Compound	Space group	Case	Theory	Computed band gap [eV]
Sc3ZnAl3Ge2	P-62m	-	DFT-r2SCAN	0.00
Ba₂Si₃O₈(100)	P2₁/c	film 12.4 angstroms in thickness	DFT-HSE06	5.31
SrSiV₂O₈(10-10)	P-3	film 13.8 angstroms in thickness	DFT-HSE06	4.55
HgAg₂SiSe₄(100)	I-42m	film 14.6 angstroms in thickness	HISS	1.47